At the GGA-PBEsol level, TiW<sub>2</sub>N<sub>3</sub> in Cm shows a mean density of states in a window of roughly ±0.2 eV centred on E<sub>F</sub> of 0.315 states/eV per atom, a direction-averaged Drude plasma frequency of 4.281 eV and a ρ × λ (directional average) of 13.08 10⁻¹⁶ Ω m².
At the SCAN+rVV10 level, tetragonal lead titanium oxide (+1.5% isotropic strain within the (110) plane) shows a theoretical E<sub>gap</sub> of 2.09 eV.
According to GGA-PBEsol, MgGeN<sub>2</sub> (magnesium germanium nitride) in R-3m (-0.5% axial strain in the [11-20] direction) has a cell volume per atom of 9.4 Å3/atom.
At the LDA level, CH2N4 in P1 (at 4 GPa) shows a theoretical E<sub>g</sub> (direct) of 4.762 eV.
At the AM05 level, AgCaAsS<sub>4</sub> in I-4 shows an electron effective mass m* of 0.36 m_e.
According to GGA-PBEsol, TiCr2 in Fd-3m (-3% biaxial strain in the (001) plane) (remark: without LO-TO splitting) has a top zone-centre optical mode of 447 cm^-1.
At the r²SCAN level, MgZrAuPd in F-43m shows a cell volume per atom of 18.0 Å3/atom.
According to SevenNet-l3i5 (machine-learned potential), ScPtCo<sub>4</sub> in F-43m (remark: without LO-TO splitting) has a top zone-centre optical mode of 348 cm^-1.
At the HSE06 level, LaRhNiGa<sub>2</sub> in I-4m2 shows a lowest zone-center optical phonon frequency (negative if imaginary) of 108.8 cm^-1.
According to r²SCAN, Ag2InGaO4 in P-6m2 has a formation energy per atom of -1.28 eV/atom.
According to PET-OMat-S (machine-learned potential), Sr2SnGe2 in P2/m has a cell volume per atom of 28.8 Å3/atom.
According to r²SCAN, Ga2AlB2P5 in R3m (remark: without LO-TO splitting) has a top zone-centre optical mode of 759 cm^-1.
At the HSE06 level, Ba<sub>2</sub>InPO<sub>6</sub> in Fm-3m (+0.75% isotropic strain within the (001) plane) shows a theoretical density of 6.952 g/cm3, a ⟨d<sub>NN</sub>⟩ of 2.003 Å, a d<sub>min</sub>(Ba–first shell) of 2.797 Å, a d<sub>max</sub> from Ba to its first coordination shell of 2.815 Å and a strain perpendicular to the (001) plane of -0.647 %.
According to MACE-MPA-0 (machine-learned potential), RbZnAuS2 in Cmme has an isotropic shear modulus μ (Hill approximation) of 6.40 GPa, a VRH Young's modulus of 17.54 GPa, a Voigt-Reuss-Hill Poisson ratio ν<sub>VRH</sub> of 0.370, a polycrystalline longitudinal elastic wave velocity v<sub>l</sub> of 2.480 km s⁻¹, a transverse acoustic velocity v<sub>T</sub> in polycrystalline form of 1.127 km s⁻¹ and a θ<sub>D</sub>^el of 125.9 K.
At the PET-OMAD-S (machine-learned potential) level, Cd2HgSTe2 in Cm (remark: without LO-TO splitting) shows a top zone-centre optical mode of 256 cm^-1.
According to r²SCAN, TaVIr<sub>2</sub>O<sub>8</sub> in Immm (+1% isotropic strain within the (001) plane) has a d<sub>max</sub> from Ir to its first coordination shell of 2.024 Å and a strain perpendicular to the (001) plane of -0.396 %.
According to GGA-PBEsol, CuAg in P-3m1 has a compression modulus of 134 GPa.
According to rev-vdW-DF2, Cs2HfBrI5 in I4mm (remark: doubtful: it includes the strain energy of another functional's geometry) has a formation energy per atom of -1.66 eV/atom.
According to HLE17, GaAl<sub>2</sub>As<sub>3</sub> in P31m has a directional harmonic mean hole mass ⟨1/m<sub>h</sub>*⟩⁻¹ of 0.256 m_e.
At the GGA-PBEsol level, FrPtH<sub>2</sub> in Cmcm shows a cell volume per atom of 22.5 Å3/atom.
At the BEEF-vdW level, Zr2V2C3Si in Imm2 (remark: doubtful: it includes the strain energy of another functional's geometry) shows a formation energy per atom of -0.22 eV/atom.
According to PET-OMat-S (machine-learned potential), Y<sub>2</sub>Zn<sub>2</sub>Te in P-6m2 has a formation energy per atom of -0.79 eV/atom.
At the rVV10 level, Sn<sub>2</sub>TiSiO<sub>6</sub> in R3 shows a lowest zone-center optical phonon frequency (negative if imaginary) of 109.0 cm^-1.
At the MACE-MPA-0 (machine-learned potential) level, Gd<sub>3</sub>TiO in P-4m2 shows a θ<sub>D</sub>^el of 250.6 K.
At the GGA-PBEsol level, BaRhSnGe<sub>2</sub> in I4mm shows a mean density of states in a window of roughly ±0.2 eV centred on E<sub>F</sub> of 0.353 states/eV per atom, an isotropic shear modulus μ (Hill approximation) of 40.43 GPa, a VRH Young's modulus of 104.4 GPa, a stiffness matrix element C11 of 143.7 GPa, a stiffness matrix element C12 of 50.50 GPa and a stiffness matrix element C13 of 56.40 GPa.
According to BEEF-vdW, CoNiTe<sub>4</sub> in P2/m has a cell volume per atom of 24.2 Å3/atom.
At the BLYP level, MgAg<sub>2</sub>GeSSe<sub>3</sub> in Cm shows a formation energy per atom of -0.54 eV/atom.
At the MACE-MPA-0 (machine-learned potential) level, CaScNi<sub>2</sub>Al<sub>4</sub> in Amm2 shows a lowest zone-center optical phonon frequency (negative if imaginary) of 132.2 cm^-1.
At the LDA level, CaOBr in C2/m (remark: doubtful) shows an electron effective mass m* of 1.33 m_e.
According to HSE06, Co<sub>2</sub>HfSi<sub>2</sub> in I4/mmm (-1.5% isotropic strain within the (100) plane) has a theoretical E<sub>gap</sub> of 0.00 eV.
According to HSE06, In2Ga4NP4As in P1 (-0.5% biaxial strain in the (100) plane) has a d<sub>max</sub> from As to its first coordination shell of 2.635 Å and a strain perpendicular to the (100) plane of 0.383 %.
According to r²SCAN, Cs2KNaOI2 in Immm has a theoretical E<sub>gap</sub> of 2.00 eV.